First-principles data

* cubic LiRhH₃ (Pm-3m): r²SCAN ħω_p (intraband, unscreened) 6.55 eV, first (lowest) plasmon energy 3.91 eV, width of the transparent window on the high-energy side of the plasmon 0.00 eV, LSPR quality factor −ε′/ε″ (λ = 633 nm) 0.93, solar absorptivity of the opaque material 31 %, visible light transmittance of a 10 nm film 56 %
* rhombohedral Rb₃Re₂O₈ (R-3m): HSE calculated bandgap energy 0.00 eV